DFT results

formula & symmetry & system & theory & remark & result \\
\hline
MgCuZn2O4 & Pm & - & RPBE & - & near-Fermi-level density of states (DOS, window half-width ≈ 0.2 eV) 0.442 states/eV per atom; near-EF spin polarization -83.26 %; max. atomic spin moment ms 0.557 μB \\
Ta2Si (ditantalum silicide) & I4/mcm, no. 140 & biaxially strained by +3% in the (100) plane & GGA-PBEsol & - & near-Fermi-level density of states (DOS, window half-width ≈ 0.2 eV) 0.534 states/eV per atom; E(ε) − E(0) 29.03 meV per atom; mean in-plane stress (negative in compression) 9.684 GPa \\
NbMo & Cmmm, no. 65 & sheared by +0.75% between the [010] and [100] axes & WC & - & near-Fermi-level density of states (DOS, window half-width ≈ 0.2 eV) 0.636 states/eV per atom; avg. Fermi velocity vF 7.545 10⁵ m/s \\
TiTaN2 & P3m1, no. 156 & biaxially strained by +0.8% in the (0001) plane & rSCAN & - & near-Fermi-level density of states (DOS, window half-width ≈ 0.2 eV) 0.666 states/eV per atom; avg. Fermi velocity vF 2.861 10⁵ m/s \\
RhCu2Al & P4/mmm, no. 123 & - & WC & - & near-Fermi-level density of states (DOS, window half-width ≈ 0.2 eV) 0.250 states/eV per atom; avg. Fermi velocity vF 6.274 10⁵ m/s \\
In2Te2S & R3m, no. 160 & - & DFT-LDA & - & near-Fermi-level density of states (DOS, window half-width ≈ 0.2 eV) 0.329 states/eV per atom \\
WAl3N4 & P2/m, no. 10 & - & GGA-PBE & - & near-Fermi-level density of states (DOS, window half-width ≈ 0.2 eV) 0.266 states/eV per atom \\
NdRh3C & Pm-3m, no. 221 & - & DFT-LDA & doubtful & near-Fermi-level density of states (DOS, window half-width ≈ 0.2 eV) 2.792 states/eV per atom \\
Ti2IrPdSi4 & Pm, no. 6 & +0.75% uniaxial strain parallel to [010] & r2SCAN meta-GGA & - & near-Fermi-level density of states (DOS, window half-width ≈ 0.2 eV) 0.478 states/eV per atom; E(ε) − E(0) 0.255 meV per atom; stress along the uniaxial loading direction (positive for tension) 0.857 GPa \\
Mg2PTe2 & P63/mmc, no. 194 & - & optB88-vdW & doubtful & near-Fermi-level density of states (DOS, window half-width ≈ 0.2 eV) 0.696 states/eV per atom \\
BaSrTiNbO6 & F-43m, no. 216 & same cell size and shape as BaSrHfNbO6 & r2SCAN meta-GGA & - & near-Fermi-level density of states (DOS, window half-width ≈ 0.2 eV) 0.236 states/eV per atom \\
PtPdCd2 & C2/m & - & GGA-PBE & - & near-Fermi-level density of states (DOS, window half-width ≈ 0.2 eV) 0.469 states/eV per atom; avg. Fermi velocity vF 6.401 10⁵ m/s \\
beta-titanium & - & - & revPBE & - & near-Fermi-level density of states (DOS, window half-width ≈ 0.2 eV) 2.388 states/eV per atom; avg. Fermi velocity vF 2.840 10⁵ m/s; ΔE vs. FCC 57.91 meV per atom \\
HfZrNbN3 & P3m1, no. 156 & biaxially strained by +2.4% in the (0001) plane & GGA-PBEsol & - & near-Fermi-level density of states (DOS, window half-width ≈ 0.2 eV) 0.348 states/eV per atom; E(ε) − E(0) 17.89 meV per atom; mean in-plane stress (negative in compression) 10.44 GPa \\
WSeO6 & Pmm2, no. 25 & - & r2SCAN meta-GGA & - & near-Fermi-level density of states (DOS, window half-width ≈ 0.2 eV) 0.314 states/eV per atom \\
ordered W0.5Mo0.5N & P3m1, no. 156 & biaxially strained by +2% in the (10-10) plane & GGA-PBE & - & near-Fermi-level density of states (DOS, window half-width ≈ 0.2 eV) 0.703 states/eV per atom; E(ε) − E(0) 13.56 meV per atom; mean in-plane stress (negative in compression) 8.918 GPa \\